Computed values

We ran r2SCAN+rVV10 on the band of the symmetric N-H stretch of weakly hydrogen-bonded NH2 bonded to Hf and Si (the higher in wavenumber of 2 such; one mode per cell) at the reacting site after the step N-HfCl2(NH2)* + NH3 → N-HfCl(NH2)2* + HCl (earlier: HfCl4 binds at N-H and loses Cl as HCl, then NH3 replaces the grafted group's Cl with NH2, releasing HCl) on β-phase Si₃N₄ (0001) surface with areal densities of 6.0 NH₂/nm² and 6.0 NH/nm² (computational cell 1.5 nm² in area) (remark: not checked against measurements; the product may have lower forms) and found that its infrared intensity I⊥ (per cell, field perpendicular to the surface plane) is 0.8 km/mol. When the band of the wag of CH2 bonded to C and Ru (mixed with the bend of OH bonded to two Al; 2 modes per cell) at the reacting site after the step Ru(dmbd)(CO)3 → Ru(dmbd)(CO)2* + CO (dmbd = 2,3-dimethylbutadiene) on hydroxylated α-Al₂O₃(0001) slab bearing 15.3 bridging OH per square nanometer of surface (computational cell 1.4 nm² in area) is calculated with PBEsol (remark: not checked against measurements; the product may have lower forms), the infrared intensity I⊥ (per cell, field perpendicular to the surface plane) is 8.6 km/mol. We ran r2SCAN+rVV10 on the band of the scissor of SiH2 bonded to Cl and Ge (one mode per cell) at the reacting site after the step SiH2Cl2(g) → SiH2Cl* + Cl* (at two bonded surface atoms (bare Si and bare Ge)) on Si(110) surface with all other sites capped by H (computational cell 1.3 nm² in area) (remark: not checked against measurements; the product may have lower forms) and found that its infrared intensity I⊥ (per cell, field perpendicular to the surface plane) is 5.4 km/mol. When the band of the rock of CH3 bonded to Hf (mixed with the motion of the slab's own bonds; 3 modes per cell) at the reacting site after the step O-H* + Hf(MeCp)2Me(OMe) → O-Hf(MeCp)Me(OMe)* + MeCpH on α-cristobalite SiO2(101) with 4.9 single silanols per nm² (1.6 nm² cell) is calculated with r2SCAN+rVV10 (remark: not checked against measurements; the product may have lower forms; less sure, as it couples to atoms that were held), the infrared intensity I⊥ (per cell, field perpendicular to the surface plane) is 9.4 km/mol. We ran rev-vdW-DF2 on the band of the symmetric Ru-C stretch of C bonded to two C and three Ru (mixed with the Ru-C stretch of CH bonded to two C and Ru; one mode per cell) at the reacting site after the step C5H5* → C5H4* + H* (earlier: Cp is adsorbed alone) on pristine Ru(0001) slab (computational cell 1.0 nm² in area) (remark: not checked against measurements; the product may have lower forms) and found that its infrared intensity I⊥ (per cell, field perpendicular to the surface plane) is 2.0 km/mol. When the band of the antisymmetric deformation of CH3 bonded to N (mixed with the umbrella of CH3 bonded to N; the higher in wavenumber of 2 such; 16 modes per cell) at the reacting site after the step Hf(NMe2)4 → Hf(NMe2)3* + NMe2* on pristine Ir(111) slab (computational cell 1.0 nm² in area) is calculated with PBEsol (remark: not checked against measurements; the product may have lower forms), the infrared intensity I⊥ (per cell, field perpendicular to the surface plane) is 15 km/mol. We ran PBEsol on the band of the symmetric Ga-O stretch of OH bonded to Ga and W (mixed with the bend of OH bonded to Ga and W; one mode per cell) at the reacting site after the step O-WF5* + H2O → O-WF4(OH)* + HF (earlier: WF6 binds at O-H and loses F as HF) on a-InGaZnO₄ (6.9 OH/nm²) (computational cell 1.2 nm² in area) (remark: not checked against measurements; one small patch, and a learned potential made the glass; the product may have lower forms) and found that its infrared intensity I⊥ (per cell, field perpendicular to the surface plane) is 5.4 km/mol. We ran rev-vdW-DF2 on the band of the symmetric Hf-O stretch of O bonded to Hf and Zr (mixed with the Zr-O stretch of O bonded to Hf and Zr; antisymmetric Zr-O stretch of O bonded to Hf and three Zr; one mode per cell) at the reacting site after the step O-H* + O-HfCl3* → (O)2HfCl2* + HCl (earlier: HfCl4 binds at O-H and loses Cl as HCl) on hydroxylated monoclinic ZrO2(-111), with 4.5 bridging OH per nm² (1.3 nm² cell) (remark: not checked against measurements; the product may have lower forms) and found that its infrared intensity I⊥ (per cell, field perpendicular to the surface plane) is 2.2 km/mol. When the band of the bend of OH bonded to Hf (one mode per cell) at the reacting site before the step O-H* + MoOCl4 → O-MoOCl3* + HCl on (-111) facet of monoclinic HfO₂ hydroxylated to 2.3 terminal and 2.3 bridging OH sites per nm² (computational cell 1.3 nm² in area) is calculated with r2SCAN+rVV10 (remark: not checked against measurements; other bonds also changed, which the equation doesn't show), the infrared intensity I⊥ (per cell, field perpendicular to the surface plane) is 23 km/mol. When the band of the scissor of CH2 bonded to C and three Mo (one mode per cell) at the reacting site before the step Et* → CH2=CH2* + H* (earlier: Et is adsorbed alone) on pristine Mo(110) slab (computational cell 1.1 nm² in area) is calculated with rev-vdW-DF2 (remark: not checked against measurements), the infrared intensity I⊥ (per cell, field perpendicular to the surface plane) is 1.3 km/mol. When the band of the rock of CH3 bonded to N (the 3rd highest in wavenumber of 3 such; 2 modes per cell) at the reacting site after the step SiMe3(NMe2) → SiMe3* + NMe2* on bare (010) surface of β-Ga₂O₃ (computational cell 1.4 nm² in area) is calculated with r2SCAN+rVV10 (remark: not checked against measurements; the product may have lower forms), the infrared intensity I⊥ (per cell, field perpendicular to the surface plane) is 0.1 km/mol. We ran rev-vdW-DF2 on the band of the Si-Cl stretch of Cl bonded to Si (one mode per cell) at the reacting site before the step Cl* + H* → HCl(g) (at the two atoms of one dimer (Si-Cl and Si-H)) on otherwise clean Si0.75Ge0.25(001)-2×1 (computational cell 2.4 nm² in area) (remark: not checked against measurements) and found that its infrared intensity I⊥ (per cell, field perpendicular to the surface plane) is 22 km/mol. When the band of the antisymmetric C-H stretch of CH3 bonded to C (mixed with the antisymmetric C-H stretch of CH2 bonded to C and S; the lower in wavenumber of 2 such; one mode per cell) at the reacting site after the step EtSH → SEt* + H* (EtSH dissociates at a bond to H) on pristine Cu(111) slab (computational cell 0.9 nm² in area) is calculated with r2SCAN+rVV10 (remark: not checked against measurements; the product may have lower forms), the infrared intensity I⊥ (per cell, field perpendicular to the surface plane) is 4.8 km/mol.